DFT results

With PBEsol+D3(BJ), we obtain for Mg2CdBr6 [C2/m] a mean electron effective mass of 0.36 m_e.
With r²SCAN, we obtain for MgInAlTe4 [I-4] a mean electron effective mass of 0.44 m_e.
With LDA, we obtain for H2TeAsF5 [P21] a mean electron effective mass of 1.05 m_e.
Calculations on CdGeTeO6 [P-31c] with PBEsol yield a mean electron effective mass of 0.25 m_e.
Calculations on AsH4Br [P4/nmm] (on the lattice of PH4Br) with GLLB-SC yield a mean electron effective mass of 0.70 m_e.
With PBEsol, we obtain for Mg2CuAlSe4 [I-42m] a mean electron effective mass of 0.15 m_e.
With r²SCAN, we obtain for HgAlGaSe2Te2 [C2] (remark: doubtful) a mean electron effective mass of 0.17 m_e.
Calculations on MgGeO3 [Pbca] (-0.75% biaxial strain in the (001) plane) with HSE06 yield a mean electron effective mass of 0.39 m_e.
Calculations on orthorhombic benzene (C₆H₆) with rVV10 yield a mean electron effective mass of 1.64 m_e.
With PBEsol+D3, we obtain for Ba₂C₃ [Pnnm] a mean electron effective mass of 0.89 m_e.
With PBEsol, we obtain for LaAgOSe [P4/nmm] a mean electron effective mass of 0.24 m_e.
Calculations on C4H21NO6 [P21/m] (at 2 GPa) with r²SCAN+D3(BJ) yield a mean electron effective mass of 0.88 m_e.
Calculations on InGaS3 [P61] (-1.5% uniaxial strain along [0001]) with PBEsol yield a mean electron effective mass of 0.21 m_e.
Calculations on HfW2Se8 [P-3m1] with AK13 yield a mean electron effective mass of 0.73 m_e.
With HSE06, we obtain for AgAlO₂ [Pna2₁] a mean electron effective mass of 0.38 m_e.
Calculations on Al₃GaSe₆ [Cm] (+1.5% isotropic strain within the (001) plane) with LDA (remark: doubtful) yield a mean electron effective mass of 0.27 m_e.